DFT results

| formula | system | method | remark | quadrupole coupling C_Q of ¹⁷O [MHz] |
|---|---|---|---|---|
| amorphous InGaZnO4 (a-InGaZnO4) | O atom (bonded to 2 Ga and 1 Zn; 3.30 Å from the defect) at interstitial H (charge -1; as H on metal; nearest metals Zn at 1.6 Å, In at 2.1 Å, Zn at 2.8 Å, In at 3.0 Å and Ga at 3.3 Å) | HSE06 on r²SCAN geometries | such values missed their lab check; a learned potential made the glass; usually not the lowest form at this charge; the sign means little, as η is near 1 | -5.16 |